Calculated properties

With r2SCAN+D3(BJ), we obtain for C7H5NS5 [P-1, triclinic] ([100] axis strained uniaxially by -0.5%) a lattice parameter a of 3.981 Å, a cell parameter along the b axis of 10.29 Å, a c of 12.08 Å, a mass density of 1.778 g/cm^3, an average nearest-neighbor distance of 1.340 Å and a shortest center-to-vertex distance in the S coordination polyhedron of 1.352 Å.